| crystal | system | theory | remark | result |
|---|---|---|---|---|
| Zr(NMe2)4 adsorbed on bare anatase TiO2(101) | coverage 0.52 per nm², intact | r²SCAN+rVV10 | partly dissociated, with a bond stretched by over 18% | shortest bond from adsorbate Zr to surface O 2.10 Å; shortest bond from adsorbate N to surface Ti 2.10 Å; largest change in Zr-N bond length on adsorption 0.374 Å; largest change in C-N bond length on adsorption 0.035 Å; largest change in C-H bond length on adsorption -0.014 Å |
| ZrCl4 on TiN(111) terminated by a complete O layer in the following N positions, with H on one third of the O | non-dissociative adsorption, θ = 1.08 nm⁻² | r²SCAN+rVV10 | an idealized termination | shortest bond from adsorbate Zr to surface O 2.04 Å; shortest hydrogen bond (O-H···Cl, from the surface's H to the acceptor) 2.06 Å; largest change in Zr-Cl bond length on adsorption 0.125 Å |
| ZrF4 adsorbed on the hydroxylated α-Al2O3 (0001) surface (15.3 bridging OH nm⁻²) | non-dissociative adsorption, θ = 0.73 nm⁻² | r²SCAN+rVV10 | - | shortest bond from adsorbate Zr to surface O 2.38 Å; shortest hydrogen bond (O-H···F, from the surface's H to the acceptor) 1.65 Å; largest change in Zr-F bond length on adsorption 0.107 Å |
| Zr(NMe2)4 adsorbed on bare rutile SnO2(110) | coverage 0.78 per nm², intact | r²SCAN+rVV10 | the gap nearly closes, so it's sensitive to the cell and method | shortest bond from adsorbate Zr to surface O 2.12 Å; shortest bond from adsorbate N to surface Sn 2.23 Å; largest change in Zr-N bond length on adsorption 0.327 Å; largest change in C-N bond length on adsorption 0.043 Å; largest change in C-H bond length on adsorption -0.024 Å |